{"compound": "Sn3BiAs4", "space_group": "Cmmm", "system": "(110) surface, ending in SnBi over 2 As", "method": "r2SCAN+rVV10", "work function [eV]": 4.23}
{"compound": "tetragonal O2Zr", "system": "sodium interstitial defect (Na_i)", "method": "r2SCAN with HSE06 band edges", "remark": "further charges may be stable", "unpaired electrons (charge +1)": 0.00, "unpaired electrons (charge 0)": 1}
{"compound": "AgGaSeS", "space_group": "I212121", "system": "(101) surface, ending in Se over Ga, from the bulk band edges", "method": "HSE06 hybrid DFT", "ionization energy [eV]": 6.33}
{"compound": "triclinic K3Ge(OH)S3·H2O", "space_group": "P-1", "system": "fluorine at the sulfur position (F_S), site 2i at 0.16 0.89 0.74", "method": "r2SCAN with HSE06 band edges", "zero phonon line (hole capture at charge -1) [eV]": 2.32, "relaxation energy (hole capture at charge -1) [eV]": 1.15, "mean phonon energy (hole capture at charge -1) [meV]": 57, "lower bound on the Huang Rhys factor (hole capture at charge -1)": 20.3, "classical barrier to nonradiative capture (hole capture at charge -1) [eV]": 0.30, "emission peak if radiative (hole capture at charge -1) [eV]": 1.17}
{"compound": "orthorhombic Ga2O4Zn", "space_group": "Imma", "system": "missing gallium atom (V_Ga), site 4e at 0 0.25 0.63", "method": "r2SCAN with HSE06 band edges", "unpaired electrons (charge -2)": 1, "unpaired electrons (charge -3)": 0.00}
{"compound": "orthorhombic Br4Cs2Mn(100) slab", "space_group": "Pnma", "system": "outermost layer Cs, subsurface Br and Cs", "method": "r2SCAN+U+rVV10", "filled surface states above valence top [eV]": 0.11, "tensile surface stress averaged over directions [N/m]": 0.1}
{"compound": "beta-Ga2O3", "space_group": "C2/m", "system": "C on O's site next to Sn on Ga's site", "method": "HSE06 hybrid DFT", "transition level above valence band (+1/-1) [eV]": 3.17, "transition level below conduction band (+1/-1) [eV]": 1.01}
{"compound": "monoclinic O5SZn2(20-1) slab", "space_group": "C2/m", "system": "outermost layer 2 O, subsurface O and, on the other side, outermost layer O, subsurface 2 Zn", "method": "r2SCAN meta-GGA", "mean surface energy [J/m²]": 0.62, "filled surface states above valence top [eV]": 1.12, "mean tensile surface stress averaged over directions [N/m]": 0.7}
{"compound": "YRhPtSi2", "space_group": "P4/nmm", "system": "(100) surface, ending in YRhPtSi2 over YRhPtSi2", "method": "r2SCAN meta-GGA", "surface energy [J/m2]": 1.75}
{"compound": "Nb3B4", "space_group": "Immm", "system": "(001) surface, ending in Nb over B", "method": "r2SCAN meta-GGA", "surface energy [J/m2]": 3.22}
{"compound": "tetragonal AsO8Sc2V(110) slab", "space_group": "I-4m2", "system": "outermost layer 2 O, subsurface ScV, from the bulk band edges", "method": "HSE06 hybrid DFT", "ionization energy [eV]": 9.14}
{"compound": "rhombohedral AlF6K2Li(0001) slab", "system": "outermost layer half a plane of Li, subsurface KF3, from the bulk band edges", "method": "HSE06 hybrid DFT", "ionization energy [eV]": 7.73}